Calculated properties

r2SCAN+rVV10 predicts that ScMgNaCl6 in P-31c, No. 163 has a bulk-to-shear modulus ratio of 1.98, a longitudinal speed of sound of 4.44 km s⁻¹, a transverse elastic wave velocity vt of 2.44 km s⁻¹, an average acoustic velocity of 2.72 km s⁻¹, a Debye temperature θD of 282 K and a lower limit of lattice thermal conductivity of 0.63 W/(m K).

DFT-r2SCAN gives Ga6NbSc5 in C2/m, No. 12 (remark: metallic, and in good metals electrons carry most of the heat) a bulk-to-shear modulus ratio of 1.91, a longitudinal speed of sound of 5.24 km s⁻¹, a transverse elastic wave velocity vt of 2.91 km s⁻¹, an average acoustic velocity of 3.24 km s⁻¹, a Debye temperature θD of 368 K and a lower limit of lattice thermal conductivity of 0.89 W/(m K).

DFT-r2SCAN gives IrMnCuS4 in Imma, No. 74 (remark: metallic, and in good metals electrons carry most of the heat) a bulk-to-shear modulus ratio of 2.27, a longitudinal speed of sound of 5.16 km s⁻¹, a transverse elastic wave velocity vt of 2.72 km s⁻¹, an average acoustic velocity of 3.04 km s⁻¹, a Debye temperature θD of 352 K and a lower limit of lattice thermal conductivity of 0.89 W/(m K).

r2SCAN+rVV10 predicts that WTaSeS3 in Pm, No. 6 (remark: metallic, and in good metals electrons carry most of the heat) has a bulk-to-shear modulus ratio of 1.53, a longitudinal speed of sound of 3.68 km s⁻¹, a transverse elastic wave velocity vt of 2.18 km s⁻¹, an average acoustic velocity of 2.41 km s⁻¹, a Debye temperature θD of 267 K and a lower limit of lattice thermal conductivity of 0.62 W/(m K).

DFT-r2SCAN predicts that Rh6TiSc in P4/mmm, No. 123 (remark: metallic, and in good metals electrons carry most of the heat) has a bulk-to-shear modulus ratio of 2.02, a longitudinal speed of sound of 6.03 km s⁻¹, a transverse elastic wave velocity vt of 3.29 km s⁻¹, an average acoustic velocity of 3.67 km s⁻¹, a Debye temperature θD of 449 K and a lower limit of lattice thermal conductivity of 1.2 W/(m K).

DFT-r2SCAN gives Ag2C2O5 in P1, No. 1 a bulk-to-shear modulus ratio of 4.63, a longitudinal speed of sound of 3.50 km s⁻¹, a transverse elastic wave velocity vt of 1.43 km s⁻¹, an average acoustic velocity of 1.62 km s⁻¹, a Debye temperature θD of 210 K and a lower limit of lattice thermal conductivity of 0.67 W/(m K).

DFT-r2SCAN predicts that NbPd2Au in Pmmn (remark: metallic, and in good metals electrons carry most of the heat) has a bulk-to-shear modulus ratio of 2.92, a longitudinal speed of sound of 4.79 km s⁻¹, a transverse elastic wave velocity vt of 2.32 km s⁻¹, an average acoustic velocity of 2.61 km s⁻¹, a Debye temperature θD of 309 K and a lower limit of lattice thermal conductivity of 0.83 W/(m K).

DFT-r2SCAN predicts that Zr6BSb2 in P-62m, No. 189 (remark: metallic, and in good metals electrons carry most of the heat) has a bulk-to-shear modulus ratio of 1.67, a longitudinal speed of sound of 5.63 km s⁻¹, a transverse elastic wave velocity vt of 3.25 km s⁻¹, an average acoustic velocity of 3.61 km s⁻¹, a Debye temperature θD of 392 K and a lower limit of lattice thermal conductivity of 0.90 W/(m K).

DFT-r2SCAN predicts that PdAg2F5 in Immm, No. 71 has a bulk-to-shear modulus ratio of 4.11, a longitudinal speed of sound of 3.75 km s⁻¹, a transverse elastic wave velocity vt of 1.61 km s⁻¹, an average acoustic velocity of 1.82 km s⁻¹, a Debye temperature θD of 224 K and a lower limit of lattice thermal conductivity of 0.66 W/(m K).

r2SCAN+U gives CrSnO4 in P21/c a bulk-to-shear modulus ratio of 2.07, a longitudinal speed of sound of 7.78 km s⁻¹, a transverse elastic wave velocity vt of 4.22 km s⁻¹, an average acoustic velocity of 4.71 km s⁻¹, a Debye temperature θD of 635 K and a lower limit of lattice thermal conductivity of 1.9 W/(m K).

DFT-r2SCAN gives lacroixite (NaAlPO4F) a bulk-to-shear modulus ratio of 1.57, a longitudinal speed of sound of 8.15 km s⁻¹, a transverse elastic wave velocity vt of 4.79 km s⁻¹, an average acoustic velocity of 5.31 km s⁻¹, a Debye temperature θD of 727 K and a lower limit of lattice thermal conductivity of 2.1 W/(m K).

DFT-r2SCAN predicts that Al4Pt2Ni in R-3m, No. 166 (remark: metallic, and in good metals electrons carry most of the heat) has a bulk-to-shear modulus ratio of 3.21, a longitudinal speed of sound of 5.14 km s⁻¹, a transverse elastic wave velocity vt of 2.41 km s⁻¹, an average acoustic velocity of 2.71 km s⁻¹, a Debye temperature θD of 329 K and a lower limit of lattice thermal conductivity of 0.92 W/(m K).

r2SCAN+rVV10 gives C2H8Cl2CuN4 in C2/c, No. 15 a bulk-to-shear modulus ratio of 2.37, a longitudinal speed of sound of 3.57 km s⁻¹, a transverse elastic wave velocity vt of 1.86 km s⁻¹, an average acoustic velocity of 2.08 km s⁻¹, a Debye temperature θD of 279 K and a lower limit of lattice thermal conductivity of 0.82 W/(m K).

r2SCAN+rVV10 predicts that C9H10N2O5 in P-1 has a bulk-to-shear modulus ratio of 1.96, a longitudinal speed of sound of 4.04 km s⁻¹, a transverse elastic wave velocity vt of 2.23 km s⁻¹, an average acoustic velocity of 2.48 km s⁻¹, a Debye temperature θD of 357 K and a lower limit of lattice thermal conductivity of 1.1 W/(m K).

DFT-r2SCAN gives CuPt3Y4 in Pmm2, No. 25 (remark: metallic, and in good metals electrons carry most of the heat) a bulk-to-shear modulus ratio of 3.15, a longitudinal speed of sound of 3.86 km s⁻¹, a transverse elastic wave velocity vt of 1.82 km s⁻¹, an average acoustic velocity of 2.05 km s⁻¹, a Debye temperature θD of 218 K and a lower limit of lattice thermal conductivity of 0.53 W/(m K).

DFT-r2SCAN predicts that SnCrPdO6 in P42nm, No. 102 has a bulk-to-shear modulus ratio of 2.50, a longitudinal speed of sound of 7.39 km s⁻¹, a transverse elastic wave velocity vt of 3.77 km s⁻¹, an average acoustic velocity of 4.23 km s⁻¹, a Debye temperature θD of 571 K and a lower limit of lattice thermal conductivity of 1.7 W/(m K).